Calculated properties

palladium(II) selenite, atomically thin sheet | WC | electron affinity χ: 4.20 eV